Computed values

We ran HSE06-D3(BJ)//r²SCAN+rVV10 with a ωB97M-V cluster correction on the etch step F2(g) → F (on a further Si and its neighbour Si) + F (on the site's own Si), with the surface's Si-Si parted (the first reaction of F2 near the Si-Si chain bond of (*Si)(*SiH)SiF2; once the site has reacted with 1 HF) on (110)-oriented silicon in which every top surface atom carries one H atom (1.25 nm² cell) (remark: not checked against measurements; its electronic state is in doubt) and found that its adsorption energy E_ads before reaction (negative = exothermic) is -0.08 eV. When a Ga atom (bonded to 4 O; 3.89 Å from the defect) at an O vacancy holding one H (charge +1; as H on metal; the missing O was bonded to 3 In and 1 Ga; nearest metals Ga at 1.9 Å, In at 2.3 Å, In at 2.6 Å, In at 2.7 Å and Ga at 3.6 Å) in In-Ga-O in the amorphous phase (In:Ga at. ratio 1:1) is calculated with LAK on r²SCAN geometries (remark: such values missed their lab check; a learned potential made the glass), the C_Q (e²qQ/h) of ⁷¹Ga is 19.9 MHz. We ran HISS on interstitial Ta in β-Si3N4 (P63/m) (net spin 3 μB at charge +2 and 2 μB at charge +1) (remark: such values missed their lab check) and found that its vertical luminescence energy for conduction-band electron capture, initial defect charge +2 is 2.23 eV, its optical ionization energy (vertical) for electron detrapping from charge +1 is 3.51 eV, its photon energy of vertical emission on hole capture at charge +1, if radiative is 3.12 eV and its E_abs for hole photoemission to the valence band from q = +2 (vertical) is 4.40 eV. We ran rev-vdW-DF2 on the band of the antisymmetric deformation of CH3 bonded to N (mixed with the umbrella of CH3 bonded to N; the higher in wavenumber of 2 such; 16 modes per cell) at the reacting site after the step Hf(NMe2)4 → Hf(NMe2)3* + NMe2* on Ru(0001) with 0.25 ML of O in hcp hollows, (2×2) (1.0 nm² cell) (remark: such values missed their lab check in r2SCAN+rVV10; the product may have lower forms) and found that its intensity-weighted mean harmonic frequency is 1438 cm-1. We ran r²SCAN+rVV10 on a vacuum-separated HfO₂ (112) slab containing 10 cation planes and constructed from the tetragonal structure (space group P42/nmc) (indexed on a 3.6 × 3.6 × 5.2 Å cell, bare) (remark: not checked against measurements; it may have no barrier to the lower form; only metastable) and found that its E_surf (mean of both faces) is 2.0 J m-2, its energy with respect to the bulk monoclinic (P21/c) phase is 581.8 meV per cation and its excess energy over the most stable geometry identified for the same slab is 64 meV per cation. When the wet-etch step in which aqueous OH⁻ breaks the Al-N bond of the AlN cluster model Al(OH)₂(H₂O)-NH₂ (3 further explicit waters, etchant at 1 mol/L, hydrolysis) is calculated with LC-ωPBE-D3(BJ)/SMD//B3LYP-D4 (remark: this method missed its lab check; the metal has fewer neighbors than in many solids, so may react far more easily than its film; the metal may hold too few waters; ωB97M-V's barriers on metals are below measured ones), the Gibbs free energy of activation ΔG‡ at 25 °C for the greatest climb from the reactants or any previously reached minimum is 6.1 kJ/mol and the base-10 logarithm of the per-bond Eyring rate in s⁻¹ at 25 °C and an etchant concentration of 1 mol L⁻¹ is 11.7. We ran HSE06 on an O atom (bonded to 1 Al at 1.96 Å and 2 Zr at 1.99 to 2.13 Å; 2.3 Å from the defect's centre; 0.9 Å into the amorphous ZrO2 from the interface) at an O vacancy (charge 0; 1.1 Å into the amorphous Al2O3 from the interface) in a stack of a-ZrO₂/a-Al₂O₃ stack (remark: one small model of the interface) and found that its ground-state intrinsic atomic orbital charge q_IAO of O is -0.81 e. We ran ωB97M(2) with measured sublimation enthalpies on the reaction 3 WOF4(g) + 3/2 CH3CH(CH3)OH(g) → W(s) + 2 WF6(g) + 9/2 CO(g) + 6 H2(g) (remark: the same calculation in ωB97M-V missed its lab check) and found that its heat of reaction at 298 K (ΔH) is 7.95 eV. We ran rev-vdW-DF2 on the reaction CH3CH* → CH2CH* + H* on Rh(100) and found that its C–H distance in the transition state, breaking bond is 1.51 Å, its transition-state imaginary-mode wavenumber with immobile slab atoms, sign dropped is 769 cm-1, its transition-state net Bader charge of the adsorbate is -0.17 e and its ΔZPE‡ (forward) is -0.08 eV. We ran HSE06 on Se on O's site in rhombohedral YOF (R-3m) (remark: a charge may not be stable; the carriers may be the host's own; the host's gap may be too narrow) and found that its transition level ε(−3/−4) measured from the VBM is 6.57 eV and its transition level ε(−3/−4) measured down from the CBM is 0.07 eV. When the gas-phase reaction WCl5 + SiH3OH → W(OSiH3)Cl4 + HCl (second reactant: a molecular model of a lone silanol, in its smallest model; surface modeled: silica) is calculated with ωB97M-V//ωB97X-D3(BJ) (remark: not checked against measurements; strong spin-orbit coupling is left out), the reaction enthalpy ΔH_r (298 K) is -47.7 kJ/mol, the free enthalpy of reaction Δ_rG at 100 °C and 1 bar is -42.1 kJ/mol, the free enthalpy of reaction Δ_rG at 200 °C and 1 bar is -40.4 kJ/mol, the free enthalpy of reaction Δ_rG at 300 °C and 1 bar is -38.7 kJ/mol and the free enthalpy of reaction Δ_rG at 400 °C and 1 bar is -37.1 kJ/mol. When Mn in place of Al at the NiAl(110) / 3C-SiC(111) (Si-terminated) coincidence interface (most stable site, one solute atom per 1.16 nm², matched at 10:14 surface cells, rotated by 10.9°, SiC strained by 1.4% and -0.6%) is calculated with r2SCAN (remark: an idealized interface, with no sites tried inside the SiC), the Voronoi volume V_V of solute Mn is 13.6 Å^3. When the reaction Al* + F* + H2O(g) → Al(OH)* + HF(g) at a top Al atom (originally bonded to 6 F) on α-AlF₃(011̄2), six-coordinated site (1.92 nm² cell) is calculated with r²SCAN+rVV10 (remark: not checked against measurements), the energy of reaction for ligand uptake is 0.09 eV. When Si2Cl6 adsorbed on Ni/Si-terminated NiSi(111) precovered with 1.9 dmap per nm² (1.54 nm² cell, dmap: 1-dimethylamino-2-propoxide) is calculated with rev-vdW-DF2 (remark: the layer has a lower arrangement that the search missed), the net Bader charge of the adsorbate is -0.04 e, the adsorption-induced work function change is 0.25 eV and the wavenumber of the stiffest harmonic adsorbate mode is 587 cm-1. When an O atom (bonded to O, and to Ge of the surface; one of 2 alike) of intact adsorbed O2 on bare Ge(100), with buckled dimers (p(2×2)) (coverage 0.78 per nm²) is calculated with r²SCAN ΔSCF on r²SCAN+rVV10 geometries (remark: not checked against measurements; at best metastable, as a reacted form is lower), the O 1s XPS shift due to initial-state effects, relative to O with 2 bonded H neighbors in H₂O vapor is 0.86 eV. When NV (Fm3̄m, cubic) (in shear on (111) along [11-2], other stresses relaxed) is calculated with r2SCAN (remark: in r2SCAN the structure is unstable, or nearly so, even before it's strained), the ΔV/V_0 at shear strain γ = 1.4% is 0.0 %, the ΔV/V_0 at shear strain γ = 3.5% is 0.1 %, the ΔV/V_0 at shear strain γ = 7% is 0.3 %, the ΔV/V_0 at shear strain γ = 10.5% is 0.6 %, the ΔV/V_0 at shear strain γ = 14% is 0.9 % and the ΔV/V_0 at shear strain γ = 17.5% is 1.4 %.